At the LAK with a full core hole on r²SCAN geometries level, an O atom (of a hydroxyl; neighbours Ga at 1.94 Å (which has 4 O), Zn at 2.08 Å (4 O), Zn at 2.11 Å (4 O); H at 0.986 Å; 0.99 Å from the defect) at interstitial H (charge +1; as a hydroxyl; nearest metals Zn at 2.5 Å, Ga at 2.5 Å, Zn at 2.5 Å, Ga at 2.7 Å and Zn at 3.0 Å) in low-density amorphous InGaZnO<sub>4</sub> (5.53 g/cm³) (remark: such values missed their lab check; a learned potential made the glass) shows a defect-induced shift of the same atom's O K-edge onset of 2.33 eV and an O K-edge absorption centroid shift relative to the same atom without the defect of 0.91 eV.